Crystal; Space group; Case; Theory; Remark; Surface energy per unit area [J m⁻²]
N2SeTh2(01-11) surface; #164; -; r²SCAN; -; 0.8
Rh2Y3(01-12) surface; #148; -; r²SCAN+rVV10; -; 1.4
antiperovskite Ca3OSn(110) surface; -; terminated at a different atomic plane; r²SCAN; may be polar; 1.4
LiLu2Ru(111) surface; #225; -; r²SCAN; -; 1.2
B2 RuZr(210) surface; -; -; GGA-PBE; -; 2.4
CaPb3(100) surface; #221; -; GGA-PBE; -; 0.5
AuLa(100) surface; #225; -; GGA-PBE; -; 0.6
F3OV(22-1) surface; #9; -; r²SCAN+rVV10; -; 0.2